DFT results

Q: What does DFT-r2SCAN give for orthorhombic RbLiMgI$_4$ [I222]?
A: The D$_{calc}$ is 3.48 g/cm³, the energy relative to competing phases is 3 meV/atom and the cohesive energy is 2.71 eV atom⁻¹.

Q: What does DFT-r2SCAN give for MnSe [P-43n]?
A: The D$_{calc}$ is 5.00 g/cm³ and the cohesive energy is 3.61 eV atom⁻¹.
When MnSe (Fm-3m) is measured, the density is 5.55 g/cm³ (288 K). When MnSe (α, Fm-3m) is measured, the cohesive energy is 697.5 kJ/mol (298 K, mass spectrometry).

Q: What does r²SCAN+rVV10 give for cubic Li$_2$MgPb [Fm$\bar{3}$m]?
A: The D$_{calc}$ is 5.33 g/cm³, the cohesive energy is 2.34 eV atom⁻¹ and the N(E$_F$) is 0.213 per eV per atom.

Q: What does DFT-r2SCAN give for rhombohedral Sr$_2$Ag$_9$Ga$_8$ [R$\bar{3}$m]?
A: The D$_{calc}$ is 7.78 g/cm³, the energy relative to competing phases is 85 meV/atom, the cohesive energy is 2.91 eV atom⁻¹ and the N(E$_F$) is 0.34 per eV per atom.

Task: estimate the r²SCAN+rVV10 result for triclinic Tl$_2$SiTe$_3$ [P$\bar{1}$].
Answer: D$_{calc}$ 6.70 g/cm³, energy relative to competing phases 22 meV/atom and cohesive energy 3.08 eV atom⁻¹

Task: estimate the DFT-PBE result for orthorhombic NdAsS [Pnma].
Answer: D$_{calc}$ 6.08 g/cm³, energy relative to competing phases -90 meV/atom and N(E$_F$) 0.01 per eV per atom

Q: What does DFT-PBE give for tetragonal NaCuS [P4/nmm]?
A: The D$_{calc}$ is 3.84 g/cm³, the energy relative to competing phases is 70 meV/atom and the cohesive energy is 3.18 eV atom⁻¹.

Task: estimate the DFT-r2SCAN result for TaFe3 [P4/mmm].
Answer: D$_{calc}$ 11.31 g/cm³, energy relative to competing phases 178 meV/atom, cohesive energy 5.37 eV atom⁻¹ and N(E$_F$) 0.59 per eV per atom

Q: What does r²SCAN+rVV10 give for LaBiOSe2 [P4/nmm]?
A: The D$_{calc}$ is 6.97 g/cm³, the energy relative to competing phases is -6 meV/atom and the cohesive energy is 4.95 eV atom⁻¹.

Q: What does r²SCAN+rVV10 give for triclinic Fe$_5$Cl$_{14}$ [P$\bar{1}$]?
A: The D$_{calc}$ is 3.03 g/cm³, the energy relative to competing phases is 5 meV/atom and the cohesive energy is 3.41 eV atom⁻¹.

Task: estimate the PBE+U result for tetragonal Mn$_2$FeCl$_6$ [P4$_2$/mnm].
Answer: D$_{calc}$ 2.99 g/cm³

Task: estimate the r²SCAN+U result for Fe5F14 [Cmmm].
Answer: D$_{calc}$ 3.05 g/cm³ and energy relative to competing phases 49 meV/atom

Task: estimate the r²SCAN+rVV10 result for trigonal sodium yttrium oxide [P3m1].
Answer: D$_{calc}$ 4.36 g/cm³, energy relative to competing phases 28 meV/atom and cohesive energy 5.86 eV atom⁻¹

Task: estimate the DFT-r2SCAN result for tetragonal Cu$_7$Be$_4$Zn$_3$ [P4/mmm].
Answer: D$_{calc}$ 7.45 g/cm³, energy relative to competing phases 9 meV/atom, cohesive energy 3.46 eV atom⁻¹ and N(E$_F$) 0.24 per eV per atom

Q: What does DFT-r2SCAN give for tetragonal silver(II) oxide?
A: The D$_{calc}$ is 7.65 g/cm³, the energy relative to competing phases is -33 meV/atom and the cohesive energy is 3.01 eV atom⁻¹.
Measurements on AgO (P21/c) find a density of 7.44 g/cm³ (293 K).

Task: estimate the DFT-r2SCAN result for triclinic Sr$_2$WO$_4$F$_2$ [P$\bar{1}$].
Answer: D$_{calc}$ 5.50 g/cm³, energy relative to competing phases 32 meV/atom and cohesive energy 6.05 eV atom⁻¹

Q: What does r²SCAN+rVV10 give for scheelite-type strontium tungstate?
A: The D$_{calc}$ is 6.44 g/cm³, the energy relative to competing phases is -106 meV/atom and the cohesive energy is 6.55 eV atom⁻¹.
Experiment gives it a density of 6.372 g/cm³ (tetragonal, X-ray).

Q: What does DFT-PBE give for monoclinic Li$_5$AlS$_4$ [P2$_1$/m]?
A: The D$_{calc}$ is 1.87 g/cm³, the energy relative to competing phases is 8 meV/atom and the cohesive energy is 3.70 eV atom⁻¹.

Task: estimate the DFT-r2SCAN result for Ti2IrSi [Fm-3m].
Answer: D$_{calc}$ 8.76 g/cm³, energy relative to competing phases 396 meV/atom, cohesive energy 5.82 eV atom⁻¹ and N(E$_F$) 1.16 per eV per atom

Q: What does DFT-r2SCAN give for tetragonal Hf$_5$NiOs$_4$ [P4/mmm]?
A: The D$_{calc}$ is 16.84 g/cm³, the energy relative to competing phases is 30 meV/atom, the cohesive energy is 7.58 eV atom⁻¹ and the N(E$_F$) is 0.23 per eV per atom.

Task: estimate the DFT-r2SCAN result for tetragonal YIn [P4/mmm] (NM calculation).
Answer: D$_{calc}$ 6.41 g/cm³, cohesive energy 3.87 eV atom⁻¹ and N(E$_F$) 0.51 per eV per atom

Task: estimate the DFT-r2SCAN result for TaV4N5 [P-6m2].
Answer: D$_{calc}$ 8.39 g/cm³, energy relative to competing phases 51 meV/atom, cohesive energy 6.36 eV atom⁻¹ and N(E$_F$) 0.09 per eV per atom

Q: What does DFT-r2SCAN give for hexagonal Zr$_2$FeB$_3$ [P6$_3$/mmc]?
A: The D$_{calc}$ is 5.77 g/cm³, the energy relative to competing phases is 850 meV/atom, the cohesive energy is 5.77 eV atom⁻¹ and the N(E$_F$) is 0.48 per eV per atom.

Task: estimate the DFT-r2SCAN result for cubic yttrium bismuthide [Pm$\bar{3}$m].
Answer: D$_{calc}$ 8.43 g/cm³, cohesive energy 3.93 eV atom⁻¹ and N(E$_F$) 0.70 per eV per atom

Task: estimate the DFT-r2SCAN result for orthorhombic CuNiO$_2$ [Cmcm].
Answer: D$_{calc}$ 6.68 g/cm³, energy relative to competing phases 21 meV/atom and cohesive energy 4.50 eV atom⁻¹

Q: What does DFT-r2SCAN give for tetragonal Ag$_2$GaBS$_4$ [I$\bar{4}$]?
A: The D$_{calc}$ is 4.69 g/cm³, the energy relative to competing phases is 20 meV/atom and the cohesive energy is 3.81 eV atom⁻¹.

Q: What does r²SCAN+U give for tetragonal CsCoO$_2$ [I$\bar{4}$2d]?
A: The D$_{calc}$ is 5.20 g/cm³.

Task: estimate the DFT-PBE result for monoclinic (H$_3$O)YF$_4$ [Cc].
Answer: D$_{calc}$ 3.22 g/cm³, energy relative to competing phases 65 meV/atom and cohesive energy 4.57 eV atom⁻¹

Task: estimate the r²SCAN+rVV10 result for trigonal NaCrTe$_2$ [P$\bar{3}$m1].
Answer: D$_{calc}$ 5.30 g/cm³, energy relative to competing phases -52 meV/atom and cohesive energy 3.23 eV atom⁻¹

Q: What does r²SCAN+rVV10 give for Sb [P-3m1]?
A: The D$_{calc}$ is 5.90 g/cm³, the cohesive energy is 2.74 eV atom⁻¹ and the N(E$_F$) is 0.173 per eV per atom.
As measured, Sb (R-3m) has a density of 6.7 g/cm³ (cast) and a cohesive energy of 62 kcal/mol (0 K).

Q: What does DFT-r2SCAN give for hexagonal BaPtP [P$\bar{6}$m2]?
A: The D$_{calc}$ is 8.30 g/cm³, the energy relative to competing phases is 69 meV/atom and the N(E$_F$) is 0.44 per eV per atom.

Q: What does DFT-r2SCAN give for tetragonal CsTi$_2$As$_2$ [I4/mmm]?
A: The D$_{calc}$ is 4.48 g/cm³, the cohesive energy is 4.00 eV atom⁻¹ and the N(E$_F$) is 0.638 per eV per atom.